DFT results

With r2SCAN on HSE06 geometries, we obtain for Mg on Ga's site in wurtzite GaN [P63mc] (charge 0, spin 1/2, about C1 symmetry, nucleus: Ga with 4 N at 1.90 to 1.96 Å, 1.9 Å from the atom with the most spin, mean of 2 alike) (remark: may not be the lowest state of this charge; the cell is far too small for this state; the isotropic part lacks core polarization; in a test radical the isotropic part was over 25% off the all-electron value) a gallium-69 contact hyperfine constant of -25.5 MHz and an axial hyperfine coupling constant b of ⁶⁹Ga (with A∥ = a + 2b) of -0.74 MHz.